First-principles data

B1 NY by DD-r2SCANH+SOC -> theoretical largest spacing between adjacent energy levels near the Fermi level 1.150 eV, theoretical HOMO-LUMO gap 1.150 eV [experiment: band gap 1.5 eV]
AlAs6Ga7P2 (R3m), Zn-on-Ga substitution (site 4 of 7), substituted fraction x = 1/21 by r2SCAN+D3(BJ)-ATM+SOC (remark: doubtful: it includes the strain energy of another functional's geometry) -> substitution energy 0.83 eV
GeSiO4 (P21/c), (001) surface, 4.7 Å film by DFT (PBEsol) -> IP 8.34 eV
ordered LaGa0.5Al3.5 (P-4m2), neutral La vacancy, supercell size: 30 atoms, reference: pure elements by MS1 (remark: doubtful: it includes the strain energy of another functional's geometry) -> ΔEf 3.04 eV
Pt2CuAl (P4/mmm), neutral He interstitial, 32-atom cell by DFT (r2SCAN) -> maximum displacement of a host atom from its unrelaxed position 0.531 angstrom
barium magnesium arsenide (BaMg2As2) (I4/mmm), (100) surface, 8.6 Å thin film by DFT (r2SCAN) -> E_vac − E_CBM 3.27 eV
C2CdNiO6 (R-3), neutral Cd vacancy, supercell size: 40 atoms by r2SCAN+rVV10 -> net spin magnetisation per cell 6 Bohr magnetons, highest spin moment of any atom 1.665 Bohr magnetons
TaSnSe2 (P-6m2), (11-20) surface, 8.5 Å film by r2SCAN+SOC -> vacuum work function 4.27 eV
WRh3 intermetallic (Pm-3m) by hybrid DFT (HSE06) -> electronic density of states near the Fermi level (within about 0.2 eV) 0.522 states/eV per atom, Fermi-surface average of vF 4.961 10⁵ m/s
ordered Sc0.25Al0.75N (Amm2) by DD-r2SCANH -> theoretical largest spacing between adjacent energy levels near the Fermi level 4.841 eV, theoretical HOMO-LUMO gap 4.841 eV
tungsten arsenide (W5As4) (I4/m) by r2SCAN+SOC -> electronic density of states near the Fermi level (within about 0.2 eV) 0.388 states/eV per atom
calcium titanium tungsten oxide (CaTi2WO8) (C2/m), (100) surface, 10.5 Å thin film by hybrid DFT (HSE06) -> theoretical energy band gap 3.22 eV
NbAu intermetallic (P4/mmm) by DFT (PBEsol) -> formation energy from the elements -0.16 eV/atom
ordered Hf0.8Ti0.2N (I4/m), (001) surface, 4.5 Å thin film by r2SCAN+SOC -> vacuum work function 2.77 eV
BrCl6Cs2Cu (I4/mmm), (100) surface, 11.2 Å thin film by hybrid DFT (HSE06) -> theoretical energy band gap 1.53 eV
hafnium zirconium niobium nitride (HfZr2NbN4) (R-3m) by hybrid DFT (HSE06) -> electronic density of states near the Fermi level (within about 0.2 eV) 0.306 states/eV per atom
BaGePRh2, (100) slab, thickness ~8 Å, Ir replacing the outermost Rh atoms by hybrid DFT (HSE06) -> electronic density of states near the Fermi level (within about 0.2 eV) 0.435 states/eV per atom
HfTaS2Se2 (P3m1), Te substituting for S (next to 3 Hf), 1 in 8 by HSE06+D3(BJ) -> electronic density of states near the Fermi level (within about 0.4 eV) 0.287 states/eV per atom
zircon-type HfO4Si, Re-on-Hf substitution, substituted fraction x = 1/8 by DFT (PBEsol) (remark: doubtful) -> substitution energy 9.88 eV
Ba2ClN2 (C2/c) by PET-MAD-S 1.6 (machine-learned potential) -> bulk modulus 38 GPa
lanthanum copper oxide (LaCuO3) (P21/c), (100) surface, 12.8 Å thin film by DFT (r2SCAN) -> IP 4.48 eV
S3SeSnV (Ima2) by DFT (r2SCAN) -> V/N 22.3 Å³/atom
Co2Al5 intermetallic (P63/mmc), Cd-on-Al substitution (next to 10 Al and 3 Co), substituted fraction x = 1/20 by DFT (LDA) -> electronic density of states near the Fermi level (within about 0.4 eV) 0.374 states/eV per atom
ScIn intermetallic (P4/mmm) by DFT (PBEsol) -> electronic density of states near the Fermi level (within about 0.4 eV) 0.874 states/eV per atom
KIn2ClBr2 (I4/mmm) by DFT (PBEsol) -> reflectance R at λ = 589 nm 22.18 %, refractive index at a wavelength of 589 nm 2.726, extinction coefficient at 589 nm 0.359, refractive index at a wavelength of 193 nm 1.528, extinction coefficient at 193 nm 1.177
V2MoRu (P4/mmm), neutral V vacancy, 32-atom cell by DFT (PBEsol) -> electronic density of states near the Fermi level (within about 0.4 eV) 0.689 states/eV per atom
Nb2Ni2GeSi (Pmc21), (010) surface, 21.3 Å film by DFT (r2SCAN) -> surface formation energy 2.45 J/m2
iridium boride (IrB3) (P-6m2), (11-20) surface, 5.8 Å thin film by DFT (LDA) (remark: doubtful) -> electronic density of states near the Fermi level (within about 0.2 eV) 0.398 states/eV per atom
Hf2Ge (I4/mcm), K substituting for Hf, 1 in 16 by DFT (r2SCAN) -> substitution energy 5.34 eV
CaCuAl intermetallic, (100) slab, thickness: approx. 14 Å, indexing: ordered cell, substitution: Pt for outermost Cu by hybrid DFT (HSE06) (remark: doubtful) -> electronic density of states near the Fermi level (within about 0.2 eV) 0.423 states/eV per atom
iron titanium silicide (FeTi2Si2) (P4/mbm) by MACE-MPA-0 (machine-learned potential) -> V/N 13.9 Å³/atom
strontium zinc oxide (SrZnO2) (R-3m), (11-20) surface, 3.8 Å thin film by hybrid DFT (HSE06) -> E_vac − E_CBM 1.94 eV